1. Q³ α-cristobalite SiO<sub>2</sub>(101) surface (4.9 SiOH nm⁻²), band of the O-H stretch of weakly hydrogen-bonded OH bonded to Si (the higher in wavenumber of 2 such; 2 modes per cell) at the reacting site before the step O-H* + Hf(NEtMe)4 → O-Hf(NEtMe)3* + HNEtMe, 1.6 nm² surface cell: r2SCAN+rVV10 (remark: such values missed their lab check in r2SCAN+rVV10; rough for a hydrogen-bonded group) anharmonic wavenumber estimated from a Morse potential 3582 cm^-1